Computed values

Task: estimate the DFT-PBEsol result for Re diffusion along the Σ7 (21-30)[0001] symmetric tilt grain boundary in hcp Ru (remark: the same calculation in r2SCAN missed its lab check).
Answer: Arrhenius activation energy for diffusion along [0001], including any point-defect formation term 2.64 eV and Arrhenius activation energy for diffusion along [4-510], including any point-defect formation term 3.81 eV